Computed values

one He atom on free-standing monolayer h-BN with a divacancy, at the transition state for passing through by rev-vdW-DF2 on r2SCAN+rVV10 geometries => maximum magnitude of an atomic moment opposed to the main moment, PAW-sphere integrated 0.61 Bohr magnetons, largest site-projected magnetic moment, absolute value within its PAW sphere 0.61 Bohr magnetons
one HF molecule on free-standing monolayer 1H-MoS2 with a vacancy of one Mo and three of its S neighbours (cut from the upper face), dissociated and chemisorbed by HSE06-D3(BJ) on r2SCAN+rVV10 geometries (remark: the defect has reconstructed, with an atom moved to another site; one such state, which may not be the lowest) => maximum magnitude of an atomic moment opposed to the main moment, PAW-sphere integrated 0.32 Bohr magnetons, largest site-projected magnetic moment, absolute value within its PAW sphere 0.54 Bohr magnetons, calculated HOMO–LUMO gap at the Γ point in a periodic sheet of 77 atoms 0.93 eV